Computed values

When 2H-SiC (P63mc) (at 20 GPa) is calculated with PBEsol, the unit-cell edge length a is 2.998 Å, the lattice parameter c is 4.916 Å, the mass density is 3.480 g/cm3, the average nearest-neighbour interatomic distance is 1.835 Å, the d_min(Si–first shell) is 1.835 Å and the longest Si bond length in the first coordination shell is 1.847 Å. Experiment gives SiC (2H wurtzite, P63mc) at ambient pressure a density of 3.2 g/cm³ (single crystal, X-ray density, X-ray diffraction). Experiment gives SiC (α, wurtzite, P63mc) at ambient pressure a = 3.081, c = 5.039 Å.

We ran MACE-MPA-0 (machine-learned potential) on cubic CdTe (+2.4% uniaxial strain along [110], other dimensions held) and found that its strain energy E_s is 3.437 meV atom⁻¹ and its tension-positive uniaxial stress is 1.233 GPa.